Simulation summary

At the LAK on r²SCAN geometries level, an O atom (bonded to 3 Ga; 3.33 Å from the defect) at an O vacancy (charge +2; the missing O was bonded to 1 In and 2 Ga; nearest metals Ga at 2.6 Å, In at 2.6 Å, Ga at 2.8 Å, Ga at 3.0 Å and Ga at 3.2 Å) in a-InGaZnO (In:Ga:Zn = 1:4:1) (remark: such values missed their lab check; a learned potential made the glass) shows a C_Q(¹⁷O) of 3.95 MHz.
According to RPBE//rev-vdW-DF2, the reaction Ru(CO)5(g) + 3/2 AlH(CH3)2(g) → RuAl(s) + 1/2 Al(CH3)3(g) + 5 CO(g) + 3/2 CH4(g) (remark: this method missed its lab check, putting depositions too far uphill) has a ΔEel for the reaction of 0.24 eV, a reaction free energy at 200 °C with each gas at 1 bar of -2.50 eV, a reaction free energy at 300 °C with each gas at 1 bar of -3.05 eV and a reaction free energy at 400 °C with each gas at 1 bar of -3.58 eV.